DFT-PBEsol gives Al at a Σ = 11 (113)[1-10] symmetric tilt GB in body-centred cubic Mo (one solute per 0.99 nm² of boundary area) (remark: only its sign in r2SCAN was checked against measurements) a solute-induced change in the work of separation per solute atom in the Rice-Wang model, lowest-energy site on either fracture surface (negative = embrittling) of -0.71 eV.